[DFT-LDA] YScSi2O7 in C2/m, no. 12, neutral silicon interstitial (Si(i)), 44-atom supercell, elemental reference states (remark: doubtful: it includes the strain energy of another functional's geometry): E_f = 3.95 eV
[GGA-PBE] rock-salt RbI, neutral vacant rubidium site (Va(Rb)), 32-atom supercell, I-rich conditions: E_f = 0.97 eV
[GGA-PBE] Mo2N in P6_3/mmc, no. 194, neutral carbon interstitial defect (C(i)), 24-atom supercell, Mo-rich conditions: E_f = -0.55 eV
[DFT-LDA] WTaSe4 in P-6m2, no. 187, neutral selenium-on-tantalum antisite (Se(Ta)), 24-atom supercell, elemental reference states (remark: doubtful: it includes the strain energy of another functional's geometry): E_f = 3.66 eV
[GGA-PBE] Bi2Te2Se, neutral bismuth-on-selenium antisite (Bi(Se)) in a sheet, 35-atom supercell, elemental reference states: E_f = 1.93 eV
[GGA-PBE] InGaAs2 in R3m, no. 160, neutral vacant arsenic site (Va(As)) (next to 4 In), 32-atom supercell, elemental reference states (remark: doubtful): E_f = 2.10 eV
[GGA-PBEsol] Ti2SiGe in Pmmm, no. 47, neutral vacant silicon site (Va(Si)), 32-atom supercell, elemental reference states: E_f = 2.10 eV
[SevenNet-l3i5+D3(BJ) (machine-learned potential)] β-Si3N4, neutral vacant silicon site (Va(Si)), 42-atom supercell, N-rich conditions: E_f = 8.56 eV
[r²SCAN] ThGa in Pnma, no. 62, neutral nitrogen interstitial defect (N(i)), 32-atom supercell, Ga-rich conditions: E_f = -2.44 eV
[PET-OMAD-S (machine-learned potential)] Ti4CN3 in Cmmm, neutral N vacancy (site 1 of 2), 32-atom cell, from the pure elements: E_f = 2.88 eV
[DFT-LDA] lithium niobite (LiNbO2), neutral vacant oxygen site (Va(O)), 32-atom supercell, elemental reference states: E_f = 6.29 eV
[PET-OMAD-S (machine-learned potential)] WSeTe in Cm, no. 8, neutral vacant tellurium site (Va(Te)) (site 2 of 4), 24-atom supercell, elemental reference states (remark: doubtful: it includes the strain energy of another functional's geometry): E_f = 3.09 eV